{"formula": "Ga2Al5P7", "sg": "R3m, #160", "xc": "r²SCAN", "hole mass (harmonic mean over directions) [m_e]": 0.373}
{"formula": "Ta3Ti2CN4", "sg": "P3m1", "xc": "SCAN", "theoretical band gap [eV]": 0.00}
{"formula": "V2PtGa", "sg": "P4/mmm, #123", "xc": "r²SCAN", "density of states within about 0.2 eV of the Fermi level [states/eV per atom]": 0.962, "mean Fermi velocity [10⁵ m/s]": 3.346, "Drude plasma energy (mean over directions) [eV]": 5.198, "Drude plasma energy (in the basal plane) [eV]": 5.687, "Drude plasma energy (along c) [eV]": 4.048, "resistivity times mean free path, ρλ (mean over directions) [10⁻¹⁶ Ω m²]": 7.337}
{"formula": "HfZr3Ga4", "sg": "Cm", "xc": "r2SCAN+SOC", "volume [Å³/atom]": 19.0}